At the r2SCAN, against HSE06's band edges level, a potassium interstitial defect in monoclinic MoTe2O7 (P2_1/c, no. 14) shows an EC − ED of 1.08 eV and a depth of the defect's deepest level from the nearer band edge of 1.08 eV.

At the r2SCAN, against HSE06's band edges level, a substitutional phosphorus impurity at the sulfur site in tetragonal ordered Mg0.25Cd0.25Zn0.5S (I-4, no. 82) shows an EC − ED of 2.53 eV, an EA − EV of the dopant of 1.27 eV and a depth of the defect's deepest level from the nearer band edge of 1.27 eV.

According to a hydrogen-like model (on r2SCAN's band mass), interstitial H in CuHg2BS4 (I-4) (remark: a hydrogen-like estimate) has an EC − ED of 0.01 eV and a depth of the defect's deepest level from the nearer band edge of 0.01 eV.

At the a hydrogen-like model (on r2SCAN+rVV10's band mass) level, a hydrogen interstitial defect in orthorhombic PdSiSe (Pca2_1, no. 29) (remark: a hydrogen-like estimate) shows an EC − ED of 0.00 eV and a depth of the defect's deepest level from the nearer band edge of 0.00 eV.

According to r2SCAN+rVV10, against HSE06's band edges, a hydrogen interstitial defect in chalcopyrite magnesium silicon arsenide has an EC − ED of 0.78 eV, a defect acceptor level above the valence band edge of 1.00 eV, a depth of the defect's deepest level from the nearer band edge of 0.78 eV and a H⁺ interstitial formation energy at the valence band edge of 0.81 eV.

According to r2SCAN, against HSE06's band edges, a fluorine interstitial defect in trigonal TiAlAsO6 (P321, no. 150) has an EC − ED of 1.43 eV, a defect acceptor level above the valence band edge of 2.54 eV and a depth of the defect's deepest level from the nearer band edge of 1.43 eV.

According to r2SCAN, against HSE06's band edges, a hydrogen interstitial defect in orthorhombic Ga3RbO5 (P2_12_12_1, no. 19) has an EC − ED of 0.27 eV, a defect acceptor level above the valence band edge of 3.90 eV, a depth of the defect's deepest level from the nearer band edge of 0.27 eV and a formation energy of H_i⁺ at the VBM relative to H2 gas of -2.38 eV.

According to r2SCAN, against HSE06's band edges, interstitial H in Be4CdPo4Te (I-4) has an EC − ED of 1.74 eV, a defect acceptor level above the valence band edge of 0.45 eV, a depth of the defect's deepest level from the nearer band edge of 0.45 eV and a H⁺ interstitial formation energy at the valence band edge of 1.44 eV.

At the r2SCAN, against HSE06's band edges level, a substitutional silver impurity at the barium site in orthorhombic BaSiSe3 (Pnma, no. 62) shows an EC − ED of 2.45 eV and an Ag acceptor level above the valence band maximum of 0.41 eV.

According to r2SCAN+rVV10, against HSE06's band edges, interstitial H in HgZn2BeTe4 (P-4m2) has an EC − ED of 1.11 eV, a defect acceptor level above the valence band edge of 0.66 eV, a depth of the defect's deepest level from the nearer band edge of 0.66 eV and a H⁺ interstitial formation energy at the valence band edge of 1.23 eV.

At the r2SCAN, against HSE06's band edges level, a hydrogen interstitial defect in orthorhombic Cu2BaTe2 (Pnma, no. 62) shows an EC − ED of 0.96 eV, a defect acceptor level above the valence band edge of 0.33 eV, a depth of the defect's deepest level from the nearer band edge of 0.33 eV and a H⁺ interstitial formation energy at the valence band edge of 1.47 eV.

According to r2SCAN, against HSE06's band edges, interstitial H in CuZn2GaTe4 (Pmn21) has an EC − ED of 1.02 eV, a defect acceptor level above the valence band edge of 0.73 eV, a depth of the defect's deepest level from the nearer band edge of 0.73 eV and a H⁺ interstitial formation energy at the valence band edge of 1.27 eV.

At the r2SCAN+rVV10, against HSE06's band edges level, interstitial H in W2Se3S (P63/mmc) shows an EC − ED of 0.44 eV, a defect acceptor level above the valence band edge of 1.42 eV and a depth of the defect's deepest level from the nearer band edge of 0.44 eV.

At the r2SCAN+rVV10, against HSE06's band edges level, a hydrogen interstitial defect in tetragonal Hf2O2SeS (P4mm, no. 99) shows an EC − ED of 0.29 eV, a defect acceptor level above the valence band edge of 1.52 eV, a depth of the defect's deepest level from the nearer band edge of 0.29 eV and a H⁺ interstitial formation energy at the valence band edge of 1.27 eV.

According to r2SCAN, against HSE06's band edges, a hydrogen interstitial defect in tetragonal Bi2Sr4O (I4/mmm, no. 139) has an EC − ED of 1.08 eV, a defect acceptor level above the valence band edge of 0.36 eV, a depth of the defect's deepest level from the nearer band edge of 0.36 eV and a H⁺ interstitial formation energy at the valence band edge of 1.05 eV.

At the r2SCAN, against HSE06's band edges level, a chlorine interstitial defect in orthorhombic Hf2CaGeO7 (Cmcm, no. 63) shows an EC − ED of 3.94 eV, a defect acceptor level above the valence band edge of 2.19 eV and a depth of the defect's deepest level from the nearer band edge of 2.19 eV.